tetragonal Mg5Pd4Sn intermetallic (P4/mmm) was studied in DFT (PBEsol), where its enthalpy of formation equals -0.60 eV per atom.
Within PET-OMat-S (machine-learned potential), tetragonal LaPt2Zn4 intermetallic (P42/mnm) is found to have a second-order elastic constant C44 of 22.06 GPa, a Hill-averaged Poisson ratio of 0.393, a longitudinal acoustic velocity (polycrystalline average) of 3.500 km/s, a polycrystalline shear wave velocity of 1.470 km/s and a Debye characteristic temperature from elastic data of 188.3 K.
The (110) surface of C1b MnRhSb (6.4 Å film) was studied in HSE06 hybrid DFT, where its DOS within ~0.2 eV of EF equals 0.380 states/eV per atom and its maximum local spin moment equals 4.488 Bohr magnetons.
The (001) surface of tetragonal VOF (P41212) (12.1 Å film) was studied in r2SCAN meta-GGA, where its E_vac − E_VBM equals 3.90 eV.
Within MS-PBEl, the (110) surface of tetragonal IrCo2Al intermetallic (P4/mmm) (9.2 Å film) is found to have a vacuum work function of 4.64 eV.
A neutral Ga self-interstitial (Ga_i) in orthorhombic indium gallium aluminum phosphide (In2GaAlP4) (Amm2) (32-atom cell) was studied in HSE06 hybrid DFT, where its theoretical largest energy gap near the Fermi level equals 1.000 eV and its theoretical gap between the highest occupied and lowest unoccupied levels equals 0.000 eV. Measurements on undoped Al0.25Ga0.25In0.5P (alloy, F-43m) find a band gap of 2.25 eV (disordered alloy, at direct-indirect crossover composition).
Within BEEF-vdW, the (10-10) surface of trigonal indium sulfide (In2S) (P31m) (11.4 Å film) (remark: doubtful: it includes the strain energy of another functional's geometry) is found to have a surface energy γ of 0.28 J/m².
Within r2SCAN meta-GGA, Br substituting for Se in Ag2CdSnS2Se2 (C2) (1 in 8) is found to have a cell parameter a of 13.53 Å, a b of 5.865 Å, a c of 5.899 Å, an average of the 4 shortest interatomic distances from the doping site of 2.909 Å and an atomic volume change ΔΩ/Ω0 of 1.216 %.
A neutral missing Ag atom (VAg) (site 2 of 2) in orthorhombic CaAg2TeSe4 (Imma) (32-atom cell) was studied in HSE06 hybrid DFT, where its DOS within ~0.4 eV of EF equals 0.367 states/eV per atom.
A neutral Hf antisite on the Pt site (HfPt) in monoclinic hafnium tin platinum selenide (HfSnPt2Se8) (C2/m) (24-atom cell) was studied in r2SCAN+rVV10, where its DOS within ~0.4 eV of EF equals 0.177 states/eV per atom.
Within HSE06 hybrid DFT, monoclinic In3Al2Ga2P2As5 (Cm) is found to have a theoretical density of 4.734 g/cm^3, a ⟨dNN⟩ of 2.455 Å, a cell parameter a of 17.91 Å, a b of 4.101 Å, a c of 10.04 Å and a cell angle beta (conventional cell) of 112.1 deg.
tetragonal Ta8Ir8Al15Pb intermetallic (I4mm) was studied in DFT (PBEsol), where its DOS within ~0.4 eV of EF equals 0.300 states/eV per atom.
orthorhombic TiMoAl2 intermetallic (Imm2) was studied in PET-OMat-S (machine-learned potential), where its softest optical mode frequency at q = 0 (negative if unstable) equals 170.8 cm^-1.
The (110) surface of C54 TiSi2 (6.2 Å film) was studied in optB88-vdW (remark: doubtful: it includes the strain energy of another functional's geometry), where its surface energy γ equals 1.99 J/m².
Within r2SCAN meta-GGA, the (10-11) surface of hexagonal MnSn intermetallic (P6/mmm) (7.4 Å film) is found to have a magnetic moment of 1.80 Bohr magnetons per atom.
Cl substituting for S (next to 1 Hf and 2 Ta) in HfTa2Pt2S10 (P-1) (1 in 20) was studied in r2SCAN+D3(BJ), where its energy of substitution equals -0.23 eV.